Computed values

formula; case; functional; remark; log10 of the zero-point-corrected forward rate per second (at 125 °C); log10 of the zero-point-corrected forward rate per second (at 400 °C); log10 of the zero-point-corrected reverse rate per second (at 125 °C); log10 of the zero-point-corrected reverse rate per second (at 400 °C)
normal O site near the interface of an amorphous SiO2 film on amorphous InGaZnO4 (model 2); 3.2 Å into the amorphous InGaZnO4 from interface 1, total charge +1, reaction: O-H → H on another O, sought towards the channel's middle; HSE06 + transition-state theory with a kT/h prefactor; "one path at one site in one model; not checked against measurements"; 9.7; 11.2; 1.1; 6.2
regular Si-O bond near the interface of nitrided SiO2 on Si(001); 0.9 Å into the amorphous SiO2 from interface 1, total charge 0, reaction: among the atoms of Si-O + H2, a step that breaks H-H and forms Si-H and O-H; r2SCAN + transition-state theory with a kT/h prefactor; "one path at one site in one model; a more direct path may be much lower; a higher saddle may be missing; not checked against measurements"; -27.0; -10.5; 5.6; 8.8
an O vacancy near the interface of SiO2 on Si0.75Ge0.25(001) strained to Si; 0.1 Å into the amorphous SiO2 from interface 1, total charge 0, reaction: Si-Si + HF → Si-F + H-Si; r2SCAN + transition-state theory with a kT/h prefactor; "one path at one site in one model; not checked against measurements"; -5.3; 2.4; -22.5; -7.8
a C dangling bond (backed by three Si) near the interface of SiO2 on the polar faces of 4H-SiC; 0.8 Å into the 4H-SiC from interface 2, the C face, (000-1), of 4H-SiC against SiO2, total charge 0, reaction: C• + H2 → C-H + H; HSE06 + transition-state theory with a kT/h prefactor; "one path at one site in one model; this method missed its lab check"; 5.3; 8.6; 6.4; 9.3